First-principles data

crystal  symmetry  method  calculated Eg (direct) [eV]  mass density [g/cc]  formation energy with respect to competing phases [meV/atom]
TiB4O2N4  P-1  r2SCANh  1.83  2.61  39